{"formula": "Si–C bond cleavage by HF in the low-k organosilicate cluster model Si(OH)₃-CH₃ in aqueous solution", "case": "3 further explicit waters, etchant at 1 mol/L, associative path", "xc": "r²SCAN-D4/SMD//B3LYP-D4", "remark": "this method missed its lab check", "Gibbs energy change ΔG for forming the prereaction complex from the separated reactants at 25 °C [kJ mol⁻¹]": 11.5, "activation free energy ΔG‡ from the isolated reactants to TS1 at 25 °C (H transfer with formation of the Si-F bond) [kJ mol⁻¹]": 68.1, "G_rel of the intermediate (adduct, 25 °C, separated reactants as reference) [kJ mol⁻¹]": 58.7, "TS2 free energy relative to the reactants at infinite separation (Si-C breaking, transfer of 2 H, T = 25 °C) [kJ mol⁻¹]": 145.7, "Gibbs energy ΔG of the post-reactive complex relative to the reactants at infinite separation (25 °C) [kJ mol⁻¹]": -91.7}
{"formula": "the aqueous oxidation of the Si-H bond of Si(SiH3)3-H (a cluster model of silicon) by HOCl", "case": "3 further explicit waters, etchant at 1 mol/L, one-step oxidation", "xc": "PBE0-D3(BJ)/SMD//B3LYP-D4", "remark": "this method missed its lab check", "Gibbs energy change ΔG for forming the prereaction complex from the separated reactants at 25 °C [kJ mol⁻¹]": 30.6, "Gibbs energy of the transition state relative to the separated reactants (Si-O forms, H-O forms, Si-H breaks, O-Cl breaks and 2 H transfers, 25 °C) [kJ/mol]": 110.0, "Gibbs energy ΔG of the post-reactive complex relative to the reactants at infinite separation (25 °C) [kJ mol⁻¹]": -317.3}
{"formula": "aqueous Si–Si bond cleavage in SiH₂(SiH₃)-SiH₃ (a cluster model of silicon) by H2O with the assistance of H₃PO₄", "case": "3 further explicit waters, etchant at 1 mol/L, direct path with no adduct", "xc": "LC-ωPBE-D3(BJ)/SMD//B3LYP-D4", "remark": "this method missed its lab check", "Gibbs energy change ΔG for forming the prereaction complex from the separated reactants at 25 °C [kJ mol⁻¹]": 23.1, "G(TS) − G(separated reactants) at 25 °C for forming Si-O, breaking Si-Si and transferring 3 H [kJ mol⁻¹]": 149.8, "Gibbs energy ΔG of the post-reactive complex relative to the reactants at infinite separation (25 °C) [kJ mol⁻¹]": -23.9}
{"formula": "aqueous cleavage of the Al-O bond of [Al(OH)3-OSi(OH)3]⁻ (a cluster model of a silicate of Al) by HF with H3O⁺", "case": "3 further explicit waters, etchant at 1 mol/L, its parts already together, a path on which the metal first binds the new group", "xc": "ωB97M-V/SMD//B3LYP-D4", "remark": "this method missed its lab check; includes the metal's uptake of water; the metal may hold too few waters; forms with a further bridge, which can be much lower, were left out", "Gibbs energy change ΔG for forming the prereaction complex from the separated reactants at 25 °C [kJ mol⁻¹]": -45.1, "free energy of the Al–F bond-forming transition state TS1 relative to the isolated reactants at 25 °C [kJ mol⁻¹]": -12.7, "ΔG of the first intermediate (bond unbroken, new non-aqua ligand on the metal) vs. separated reactants at 25 °C [kJ mol⁻¹]": -78.6, "relative Gibbs energy ΔG of INT2 (bond uncleaved, incoming non-water group bound to the metal, 25 °C, separated reactants as zero) [kJ mol⁻¹]": -51.4, "ΔG(TS3, Al–O cleavage) vs. separated reactants at 25 °C [kJ mol⁻¹]": -38.1, "Gibbs energy ΔG of the post-reactive complex relative to the reactants at infinite separation (25 °C) [kJ mol⁻¹]": -61.3}
{"formula": "the aqueous oxidation of the Ge-Si bond of GeF3-SiH3 (a cluster model of SiGe) by peracetic acid", "case": "3 further explicit waters, etchant at 1 mol/L, multistep oxidation", "xc": "PBE0-D3(BJ)/SMD//B3LYP-D4", "remark": "this method missed its lab check", "Gibbs energy change ΔG for forming the prereaction complex from the separated reactants at 25 °C [kJ mol⁻¹]": 22.5, "Gibbs energy of the first transition state relative to the separated reactants (Si-O forms, Ge-Si breaks and H transfer, 25 °C) [kJ/mol]": 34.1, "Gibbs free energy of the intermediate (bond cleaved, nothing in its place) relative to the separated reactants at 25 °C [kJ mol⁻¹]": -42.0, "Gibbs energy of the second transition state relative to the separated reactants (2 Ge-O bonds form, O-O breaks and 2 H transfers, 25 °C) [kJ/mol]": 11.7, "Gibbs energy ΔG of the post-reactive complex relative to the reactants at infinite separation (25 °C) [kJ mol⁻¹]": -432.7}
{"formula": "the aqueous cleavage of the Si-Br bond of SiH(SiH3)2-Br (a cluster model of silicon after a halogen's etch) by acid hydrolysis with H3O⁺", "case": "3 further explicit waters, etchant at 1 mol/L, associative path", "xc": "LC-ωPBE-D3(BJ)/SMD//B3LYP-D4", "remark": "this method missed its lab check; probably too high, as the hydronium must stay beside the bond", "Gibbs energy change ΔG for forming the prereaction complex from the separated reactants at 25 °C [kJ mol⁻¹]": 35.7, "G_rel of the intermediate (adduct, 25 °C, separated reactants as reference) [kJ mol⁻¹]": 55.7, "ΔG(separated reactants → TS2) for Si–Br bond cleavage with transfer of hydrogen at 25 °C [kJ mol⁻¹]": 59.2, "Gibbs energy ΔG of the post-reactive complex relative to the reactants at infinite separation (25 °C) [kJ mol⁻¹]": 55.9}
{"formula": "the aqueous cleavage of the Ge-O bond of GeH3-OH by HF with H3O⁺", "case": "3 further explicit waters, etchant at 1 mol/L, its parts already together, associative path", "xc": "LC-ωPBE-D3(BJ)/SMD//B3LYP-D4", "remark": "this method missed its lab check", "Gibbs energy change ΔG for forming the prereaction complex from the separated reactants at 25 °C [kJ mol⁻¹]": 17.1, "G_rel of the intermediate (adduct, 25 °C, separated reactants as reference) [kJ mol⁻¹]": 10.6, "relative free energy of TS2 at 25 °C (Ge-O cleavage, separated reactants taken as zero) [kJ mol⁻¹]": 14.7, "Gibbs energy ΔG of the post-reactive complex relative to the reactants at infinite separation (25 °C) [kJ mol⁻¹]": 4.0}
{"formula": "wet-chemical step in which aqueous OH⁻ breaks the Si-Br bond on post-halogen-etch silicon (modeled as the cluster SiH(SiH₃)₂-Br)", "case": "3 further explicit waters, etchant at 1 mol/L, direct path with no adduct", "xc": "ωB97M-V/SMD//B3LYP-D4", "remark": "this method missed its lab check", "Gibbs energy change ΔG for forming the prereaction complex from the separated reactants at 25 °C [kJ mol⁻¹]": 30.0, "Gibbs energy ΔG of the post-reactive complex relative to the reactants at infinite separation (25 °C) [kJ mol⁻¹]": -95.0}